[DFT-r2SCAN] Ti2Pd2Sn [R-3m, No. 166]: bulk modulus B_0 = 146 GPa
[DFT-r2SCAN] Pt12In3Bi [P4/mmm, No. 123]: average partial charge on platinum by Bader partitioning = -0.38 e, average partial charge on indium by Bader partitioning = 1.14 e, average partial charge on bismuth by Bader partitioning = 1.07 e